Computed values

transition-state theory on PBEsol with r2SCAN+rVV10's prefactor gives a Cl adatom on Ru(0001) (remark: the same calculation in r2SCAN+rVV10 missed its lab check on barriers) a rate per path of hopping in the easiest direction (25 °C) of 2.2e+08 s⁻¹, a rate per path of hopping in the easiest direction (100 °C) of 1.5e+09 s⁻¹, a rate per path of hopping in the easiest direction (250 °C) of 1.4e+10 s⁻¹ and a rate per path of hopping in the easiest direction (400 °C) of 4.9e+10 s⁻¹.

ωB97M-V//ωB97X-D3(BJ) gives B(CH3)3 + SiH4 → CH3B(CH3)SiH3 + CH4 (silylation, gas phase) (remark: not checked against measurements) an activation enthalpy at 298 K (from separated reactants, singlet path) of 129.7 kJ/mol.

r²SCAN gives a pair made of As on the Ga site and a Ga vacancy defect in gallium arsenide (GaAs) (most stable geometry for each charge state) a relaxation volume (charge -2, Fermi level at the valence band top) of -9.0 Å³, a relaxation volume (charge -2, Fermi level at the conduction band bottom) of -44.5 Å³, a slope of the formation energy with tensile biaxial strain in the (001) plane (charge -2, Fermi level at the valence band top) of 47 meV/%, a slope of the formation energy with tensile strain under uniaxial stress along [110] (charge -2, Fermi level at the valence band top, minimum over orientations) of 16 meV/% and a slope of the formation energy with tensile strain under uniaxial stress along [110] (charge -2, Fermi level at the valence band top, maximum over orientations) of 29 meV/%.

r²SCAN predicts that an In atom (bonded to 5 O; to 6 O without the defect; 2.53 Å from the defect) at an O vacancy (charge +2; the missing O was bonded to 2 In, 1 Ga and 1 Zn; nearest metals Zn at 2.5 Å, In at 2.5 Å, Ga at 2.7 Å, In at 2.8 Å and Zn at 3.1 Å) in InGaZnO4 with an amorphous structure (remark: not checked against measurements; a learned potential made the glass; without the cell's charged background, about 0.2 eV higher per unit of positive charge; with the core hole its sign may differ) has an initial-state In 1s binding-energy shift (relative to its element's mean in the defect-free film) of 0.31 eV and an initial-state In 1s binding-energy shift (relative to the same atom without the defect) of 0.46 eV.

DD-PBE0 on HSE06 geometries predicts that a native O interstitial in monoclinic HZO (HfZrO4) [No. 7] (polar orthorhombic phase, Hf and Zr in alternate (001) planes, charge +1, spin 1/2, about C1 symmetry, nucleus: Zr with 7 O at 2.03 to 2.28 Å, 4.57 Å from the atom with the most spin) (remark: this charge is never the stable one; the isotropic part is numerically unsure by about 3 MHz; the isotropic part lacks core polarization) has an isotropic ⁹¹Zr hyperfine coupling a of -6.10 MHz.

HSE06 on r2SCAN geometries gives a Zn atom (bonded to 5 O; to 4 O without the defect; 3.63 Å from the defect) at an O vacancy (charge +2; the missing O was bonded to 1 Ga and 3 Zn; nearest metals Zn at 2.0 Å, Zn at 2.5 Å, Zn at 2.7 Å, Ga at 2.8 Å and Ga at 3.1 Å) in amorphous In-Ga-Zn oxide (In:Ga:Zn = 1:3:6) (remark: such values missed their lab check; a learned potential made the glass; includes a lasting rearrangement of the glass) a quadrupole coupling C_Q of ⁶⁷Zn of 23.2 MHz.

RPBE//rev-vdW-DF2 predicts that the reaction Mo(OH)Cl4* → MoOCl4* + H* on Si-terminated hexagonal MoSi2(10-11) (remark: this method puts whole depositions too far uphill; the surface itself rearranges) has a reaction energy (each species adsorbed separately) of -0.44 eV.

r2SCAN-D4//ωB97X-D3(BJ) gives the gas-phase ion-pair formation e⁻ + InMe(dmae) → In(dmae)⁺ + CH3⁻ + e⁻ (dmae: 2-dimethylaminoethoxo) (remark: not checked against measurements) a thermochemical threshold energy at 0 K of 8.25 eV.